DFT results

At the DFT-r2SCAN level, Mg3ZrRh4 (R-3m) shows a Zr 4d electron count per atom (filled states) of 2.9, a mean energy of the filled zirconium 4d states measured from the Fermi level of -2.93 eV, a Rh 4d electron count per atom (filled states) of 8.7 and a mean energy of the filled rhodium 4d states measured from the Fermi level of -2.24 eV.
According to DFT-r2SCAN, Cs1 Nb1 O6 W1 (Imma) has an electron band mass of 1.00 m0.
According to DFT-HSE06, Cl6 Cr1 In1 Sc1 (C2) has a largest unsigned sphere-projected magnetic moment among chromium sites of 3.45 μ_B.
According to DFT-r2SCAN, Sc4CuAu2Ga (R-3m) has a CIELAB lightness L* of 69, an a* of 0.00, a CIE 1976 b* coordinate of -2 and a chroma (C*ab) of 2.
According to DFT-r2SCAN, Cd1 Li1 O4 P1 (Pna2_1) has an average Bader charge of Li of 0.91 e, an average Bader charge of Cd of 1.43 e, an average Bader charge of P of 3.85 e and an average Bader charge of O of -1.55 e.
At the DFT-r2SCAN level, MgPd3H (Pm-3m) shows a Fermi-level density of states of 0.65 per eV per atom.
At the r²SCAN+rVV10 level, Sr2IBrF2 (P4mm) shows a principal component of the electric field gradient at the iodine site of 0.83 ×10²¹ V/m², an EFG asymmetry parameter η at the I site of 0.00, a magnitude of the I quadrupole coupling constant of 13.8 MHz, a position of the highest-frequency peak in the iodine NQR spectrum of 4.14 MHz, a principal component of the electric field gradient at the bromine site of -7.26 ×10²¹ V/m² and an EFG asymmetry parameter η at the Br site of 0.00.
At the DFT-r2SCAN level, Ca2 Ni12 Si7 (P-6) shows a spectral reflectance R(λ) at 450 nm of 47 %, a spectral reflectance R(λ) at 550 nm of 51 %, a spectral reflectance R(λ) at 633 nm of 53 % and a spectral reflectance R(λ) at 650 nm of 55 %.
At the r²SCAN+rVV10 shifted to the HSE06 gap level, C13H8BrClFNO (P-1) shows a long-wavelength refractive index of 1.93, an electronic part of the relative permittivity (εel) of 3.73, a RI at 589 nm of 2.08, a long-wavelength birefringence of 0.700, a birefringence (λ = 589 nm) of 0.949 and a direct-transition absorption onset at α = 1 × 10⁴ cm⁻¹ of 3.04 eV.
At the DFT-HSE06 level, C17H13BrN4O2 (P-1) shows a calculated Eg of 3.35 eV.
According to DFT-HSE06, O7 Pt2 Sc2 (Fd-3m) has a calculated Eg of 3.56 eV.
At the DFT-r2SCAN level, Ce1 H1 P1 (P6_3/mmc) shows a r2SCAN Eg w/o SOC of 0.65 eV.
According to DFT-r2SCAN, ordered PbZr0.75Ti0.25O3 (P1) has a shear modulus G of 36.0 GPa, an elastic modulus (E) of 94.7 GPa, a Poisson's coefficient ν of 0.32, a crystallographic density Dx of 7.92 g/cc, an inverse volume compressibility of 81.6 GPa and a universal anisotropy index A^U of 5.2.
According to DFT-r2SCAN, Au1 Sr1 Zn11 (C2/m) has a CIELAB lightness L* of 88, an a* of 0.00, a CIE 1976 b* coordinate of 0.00 and a chroma (C*ab) of 1.
According to r²SCAN+rVV10, Cr1 S2 Se4 W2 (Pc) has a d ln μ/d ln V of the magnetic moment μ of 0.52 and an inverse volume compressibility of 38.6 GPa.
At the DFT-r2SCAN level, Ba3Sr3Au4 (Amm2) shows a Ba 5p electron count per atom (filled states) of 6.0, a mean energy of the filled barium 5p states measured from the Fermi level of -14.32 eV, an Au 5d electron count per atom (filled states) of 9.9 and a mean energy of the filled gold 5d states measured from the Fermi level of -4.64 eV.
According to r²SCAN+rVV10, La2 Pa1 Rb3 S6 (C2/m) has a modulus of the Pa atomic spin moment with SO coupling of 0.98 μ_B.
At the DFT-HSE06 level, Fe1 In2 Li3 O6 (C2/m) shows a calculated Eg of 3.68 eV.
According to r²SCAN+rVV10, Sr6GaN2 (C2/m) has a Ga atomic magnetic moment μ(Ga) of 0.27 μ_B.
According to DFT-r2SCAN, TaV3Mo6 (P-1) has an average volume per atom of 15.1 Å3/atom.
According to r²SCAN shifted to the HSE06 gap, Na2TiSiS5 (Cmc21) has a long-wavelength refractive index of 2.36, an electronic part of the relative permittivity (εel) of 5.57, a RI at 589 nm of 2.57, a long-wavelength birefringence of 0.153, a birefringence (λ = 589 nm) of 0.271 and a direct-transition absorption onset at α = 1 × 10⁴ cm⁻¹ of 2.45 eV.
At the r²SCAN+rVV10 level, Mn2 Se6 Tl3 Zr1 (C2/m) shows a magnetic moment of 0.76 μB/atom.
According to DFT-r2SCAN, infinite-layer CaCuO2 has an E(VB) − E(VB−1) in the spin channel of the valence-band maximum of 0.96 eV.
At the DFT-r2SCAN level, Ba3 Ge4 Ni4 (Immm) shows a ρλ along the worst axis of 45.6 ×10⁻¹⁶ Ω m².